DFT results

When a recoiling O atom in HfO2 (monoclinic baddeleyite structure, axes a < b < c, β = 99°, bonded to 4 Hf, 192-atom cell at 0 K, kicked about 3° off [-100], 43° from pointing at a bonded neighbour, on a line that passes 1.2 Å from the O atom 2.2 Å ahead) is calculated with r2SCAN molecular dynamics, the greatest kinetic energy of any other atom (after a recoil of 11.9 eV) is 1.4 eV, the greatest kinetic energy of any other atom (after a recoil of 14.3 eV) is 1.7 eV, the greatest kinetic energy of any other atom (after a recoil of 17.2 eV) is 2.1 eV and the greatest kinetic energy of any other atom (after a recoil of 18.8 eV) is 2.3 eV.
When the recoil ejection of Br from the surface of H/Si(100)-(2×1) (1 H per dimer atom, then H → Br at 0.8 nm⁻²) (kick along the outward normal to the Br atom, which has 1 Br-Si bond to the surface and is outermost, 1.18 nm² cell at 0 K) is calculated with r2SCAN+rVV10 on r2SCAN geometries (remark: the same calculation in r2SCAN missed its lab check on differences between elements' cohesive energies), the frozen-atom removal energy (to take neutral Br far away with every atom frozen) is 3.78 eV.
We ran B2GP-PLYP-D3(BJ)//ωB97X-D3(BJ) on the electron-attachment-induced cleavage of vapor-phase SrF2 into neutral SrF and the atomic fluorine anion (remark: not checked against measurements) and found that its thermochemical threshold energy at 0 K is 2.47 eV.
We ran HISS on a Si dangling bond (backed by three O) with added H near the interface of SiO2 on Si(001) (model 4) (3.8 Å into the amorphous SiO2 from interface 1) (remark: one site in one model; a lower structure may be missing; the same calculation in HSE06 missed its lab check) and found that its binding energy (positive if bound) relative to a free H atom (charge 0 before and after) is 4.34 eV, its binding energy (positive if bound) relative to a free H atom (Fermi level at the VBM of Si) is 2.89 eV, its binding energy (positive if bound) relative to a free H atom (Fermi level at mid-gap of Si) is 3.59 eV and its binding energy (positive if bound) relative to a free H atom (Fermi level at the CBM of Si) is 4.30 eV.